Compound, System, Theory, Remark, Result
decomposition of CH3CH2CH2* into CH3CHCH2* and H* over Si/Ti-terminated TiSi2(131) in the C54 phase (lattice constants ordered a < b < c), -, RPBE//rev-vdW-DF2, not checked against measurements, reaction energy with each species adsorbed separately 0.30 eV
"NH2/NH-terminated β-Si3N4(10-10) (4.5 NH2/nm², 4.5 NH/nm²)", "etch step (*N)3SiF + HCl(g) → (*N)2SiClF + *NH (HCl breaking the Si-N back bond), cell area 1.32 nm²", HSE06-D3(BJ)//r²SCAN+rVV10 with a CCSD(T) cluster correction, not checked against measurements, product energy minus the sum of the isolated reactant energies 0.58 eV
reaction NiCp(NO)* + H* → Ni(NO)* + CpH* on Ni/Si-terminated NiSi(010) (axes b < a < c), -, rev-vdW-DF2, this method puts whole depositions too far uphill, reaction energy with each species adsorbed separately -0.54 eV
amorphous SiOₓ with x = 1.75 (modelled as Si40O70), "reaction Si-O + HBr → Si-Br + H-O of one molecule with one Si-O bond, at one 1.63 Å bond picked as typical, with the attacked Si bonded to 4 O, and the leaving O to 2 Si at an angle of 137° to the bond", r²SCAN on r²SCAN+rVV10 geometries, the same calculation in r2SCAN+rVV10 missed its lab check on reaction energies; the glass is a bond-switching model, "ΔE_rxn (vs. free molecule + empty glass, negative = favourable) 1.76 eV"
reaction Hf(CH3O)(MeCp)2(CH3)* → Hf(cyclo[C(CH2)CHCHCHCH])(CH3O)(MeCp)(CH3)* + H* on Hf/N-terminated HfN(100), -, r²SCAN+rVV10//rev-vdW-DF2, "this method puts whole depositions too far uphill; an adsorbate's ring lies on the surface, and has nearly left its metal", reaction energy with each species adsorbed separately -1.55 eV
the reaction CCHCHCHC* → CCHCHCC* + H* on Al/Co-terminated CoAl(110) precovered with 13.2 Al per nm², 0.91 nm² cell, r²SCAN+rVV10//rev-vdW-DF2, not checked against measurements; the surface itself rearranges; the slab's lower magnetic state isn't used, reaction energy with each species adsorbed separately 0.25 eV
"cyclo[C(CH3)(SiH)CHCHCHCH]* + * → cyclo[C(CH3)(Si)CHCHCHCH]* + H* on Si-terminated ZrSi2(021), Miller indices referred to axes with c < a < b", -, rev-vdW-DF2, not checked against measurements, reaction energy with each species adsorbed separately -0.56 eV
dissociation of adsorbed H2O into OH* and H* on Al-terminated ZrAl3(110) (D0₂₃ structure), -, r²SCAN+rVV10//rev-vdW-DF2, not checked against measurements, reaction energy with each species adsorbed separately -1.45 eV
splitting of adsorbed cyclo[CH(SiH2)CHCHCHCH] into adsorbed Cp and adsorbed SiH2 on the Si/Ti-terminated (0001) facet of Ti5Si3, -, RPBE//rev-vdW-DF2, not checked against measurements; the program warned about an electronic state, reaction energy with each species adsorbed separately -0.57 eV
bare anatase TiO2(101), "reaction Ti(NMe2)3* → Ti(NMe2)2* + NMe2* (further dissociation; following Ti(NMe2)4 → Ti(NMe2)3* + NMe2*; the grafted Ti is bonded to three O of the surface), 1.16 nm² cell", r²SCAN+rVV10, not checked against measurements, "reaction energy 1.11 eV; reaction energy (to the product, at the best site found) 0.04 eV"
reaction AlCpI* → Al(Cp)* + I* on Al-terminated Ni2Al3(10-11), -, rev-vdW-DF2, this method puts whole depositions too far uphill, reaction energy with each species adsorbed separately -0.22 eV
La2O3 glass, "reaction La-O + H2 → La-H + H-O of one molecule with one La-O bond, at a typical 2.41 Å bond making La–O–La angles of 104° and 122°, target La bonded to 7 O, leaving O to 3 La", r²SCAN+rVV10, this method missed its lab check on reaction energies; a learned potential made the glass; other bonds change too; the search is unsure in glasses with a metal; the attacked bond doesn't fully break; includes a lasting rearrangement of the glass; the product is barely a minimum, "ΔE_rxn (vs. free molecule + empty glass, negative = favourable) 0.94 eV"
CH3N(CH2)CHCH* → CH3N(CH)CHCH* + H* on Co/Si-terminated CoSi2(110), -, rev-vdW-DF2, not checked against measurements, reaction energy with each species adsorbed separately 0.04 eV
amorphous SiO2 surface with 4.1 fluorine atoms per square nanometer, "etch step (*O)2SiF2 + ClF3(g) → (*O)SiF3 + *OClF2 (ClF3 breaking the Si-O back bond), reacting Si: initial d(Si-F) = 1.56, 1.58 Å, d(Si-O) = 1.60, 1.61 Å, 1.61 Å bond broken, 1.45 nm² supercell", r²SCAN+rVV10, "not checked against measurements; one patch of a glass that a learned potential made; one site of one small amorphous model; other bonds change too; the surface is metastable, as it has a lower form", product energy relative to the separated reactants at the best site found -0.67 eV
SiH2I2* dissociating into SiHI2* and H* on Ru/Si-terminated RuSi (CsCl type) (110) precovered with 2.1 trimethylenemethane per square nanometre, "0.97 nm² cell, tmm: trimethylenemethane", r²SCAN+rVV10//rev-vdW-DF2, "not checked against measurements; the surface itself rearranges; the layer rearranges into a higher form than its reference, and a lower one may exist; it may split as it lands", reaction energy with each species adsorbed separately -1.08 eV
the reaction CHC* → CH* + C* on Ir(100), -, RPBE//rev-vdW-DF2, not checked against measurements, reaction energy with each species adsorbed separately -0.56 eV